Calculated properties

Calculations on a (110) film of Ir2CoGe4 (about 10 Å thick (on the ordered crystal's own axes), with Al for the outermost Ge) with HSEsol yield a calculated energy band gap of 0.00 eV. Calculations on a (010)-oriented RuCrP2 surface in Pmc21, #26 (12.2 Å film) with HSE06 yield a calculated energy band gap of 0.00 eV. With HSE06, we obtain for a nanosheet of Fe2Ga2S5 in P-3m1, #164 (2 layers) (remark: not the ground state; doubtful: the cells may be in different spin or electronic states, so their differences needn't come from the stated change) a calculated energy band gap of 1.58 eV. With BEEF-vdW, we obtain for CaNiAsN in P4/nmm, #129 a calculated energy band gap of 0.00 eV. Calculations on the (11-20) surface of Cd3HgS2Se2 in R3m (6.3 Å film) with PBEsol yield a calculated energy band gap of 1.35 eV. With HSE06, we obtain for Ru3B in Cmcm, #63 a calculated energy band gap of 0.00 eV. Calculations on a slab model of the (100) surface of KNa2VSe4 (about 11 Å thick (on the ordered crystal's own axes)) with HSE06 yield a calculated energy band gap of 1.90 eV. Calculations on the (10-11) surface of Ag2CuAl2 in R-3m (9.9 Å film) with r2SCAN+rVV10 yield a calculated energy band gap of 0.00 eV. Calculations on IrSbS in Pca21 with evGW0@PBEsol yield a calculated energy band gap of 1.43 eV. Calculations on a (100)-oriented FePt2Ni surface in I-4m2, #119 (9.3 Å film) with HSE06 yield a calculated energy band gap of 0.00 eV. Calculations on a slab model of the (110) surface of YScAgCu (about 10 Å thick, with Lu for the outermost Y) with HSE06 yield a calculated energy band gap of 0.00 eV. Calculations on a (010)-oriented SnZnO2 surface in Pm, #6 (5.1 Å film) with PBEsol yield a calculated energy band gap of 1.36 eV.